Calculated properties

Calculations on the solute In on the (111) surface of Rh (Fm-3m) (unreconstructed, with the B step (close-packed, with a triangular microfacet), on the vicinal (332) surface with terraces 12.3 Å wide, one In per 8.0 Å of step, with In as an adatom on the terrace, in an fcc hollow) with DFT (PBEsol) yield a height h above the ideal (unrelaxed) terrace of 2.17 Å and a minimum In-Rh distance of 2.71 Å.